DFT results

At the r2SCAN+rVV10 shifted to the HSE06 gap level, cesium mercury uranium bromide (Cs2Hg2UBr6) (space group C2/m) shows a refractive index at 589 nm (at 8° from c) of 1.91, a refractive index at 589 nm (nearly perpendicular to the bc plane) of 1.94 and a refractive index at 589 nm (along b) of 1.97.
At the r2SCAN shifted to the HSE06 gap level, calcium indium nitride (Ca3InN3) (space group Cmcm) shows a refractive index at 589 nm (along a) of 3.81, a refractive index at 589 nm (along b) of 2.50 and a refractive index at 589 nm (along c) of 2.47.
According to r2SCAN shifted to the HSE06 gap, HgMnSe4C4N4 (space group I-4) has a refractive index at 589 nm (across c) of 2.21 and a refractive index at 589 nm (along c) of 2.01.
According to r2SCAN shifted to the HSE06 gap, Na4UO5 (space group I4/m) has a refractive index at 589 nm (across c) of 1.88 and a refractive index at 589 nm (along c) of 1.80.
At the r2SCAN+U+rVV10 shifted to the HSE06 gap level, Mn2Tl3Br2Cl5 (space group I4/mmm) shows a refractive index at 589 nm (across c) of 2.09 and a refractive index at 589 nm (along c) of 2.11.
According to r2SCAN shifted to the HSE06 gap, magnesium gallium aluminum oxide (MgGaAlO4) (space group Imma) has a refractive index at 589 nm (along a) of 1.77, a refractive index at 589 nm (along b) of 1.76 and a refractive index at 589 nm (along c) of 1.77.
According to r2SCAN+rVV10 shifted to the HSE06 gap, calcium tin iodide (CaSn2I6) (space group R-3m) has a refractive index at 589 nm (across c) of 2.67 and a refractive index at 589 nm (along c) of 2.58.
According to r2SCAN shifted to the HSE06 gap, potassium chromium tin sulfide (K2Cr2SnS6) (space group C2/m) has a refractive index at 589 nm (perpendicular to the ab plane) of 2.37, a refractive index at 589 nm (along b) of 2.80 and a refractive index at 589 nm (along a) of 2.80.
At the r2SCAN+rVV10 shifted to the HSE06 gap level, rubidium actinium plutonium sulfide (Rb2AcPuS4) (space group P2/m) shows a refractive index at 589 nm (nearly perpendicular to the ab plane) of 2.02, a refractive index at 589 nm (at 4° from a) of 2.17 and a refractive index at 589 nm (along b) of 2.20.
At the r2SCAN shifted to the HSE06 gap + SOC level, Bi2GeO5 (space group Cm) shows a refractive index at 589 nm (at 55° from c) of 2.09, a refractive index at 589 nm (at 14° from a) of 2.29 and a refractive index at 589 nm (along b) of 2.34.
At the r2SCAN+rVV10 shifted to the HSE06 gap level, RbNbCl6 (space group C2/c) shows a refractive index at 589 nm (perpendicular to the ab plane) of 2.14, a refractive index at 589 nm (along b) of 2.16 and a refractive index at 589 nm (along a) of 2.18.
At the r2SCAN+rVV10 shifted to the HSE06 gap level, HgSr2O2I2 (space group C2/m) shows a refractive index at 589 nm (along b) of 2.09, a refractive index at 589 nm (at 59° from c) of 2.11 and a refractive index at 589 nm (at 26° from a) of 2.19.